DFT results

| formula | symmetry | system | theory | remark | result |
|---|---|---|---|---|---|
| SrAsH | R3m | -1.5% (0001) biaxial strain | r2SCAN | - | hole mass (harmonic mean over directions) 0.289 m_e; median energy of the optical transitions 4.600 eV; energy relative to the unstrained cell 2.588 meV/atom; mean in-plane stress, positive in tension -1.190 GPa |
| ordered Hg0.5Zn0.5O | R-3m | -0.8% (10-10) biaxial strain | PBEsol | doubtful: a label or description may not fit the structure that was computed | hole mass (harmonic mean over directions) 1.169 m_e; energy relative to the unstrained cell 1.510 meV/atom; mean in-plane stress, positive in tension -1.593 GPa |
| C36H30Te6 | P-1 | - | PBEsol | doubtful | hole mass (harmonic mean over directions) 4.081 m_e |
| TiSnS4 | I-4 | - | GLLB-SC | - | hole mass (harmonic mean over directions) 0.887 m_e |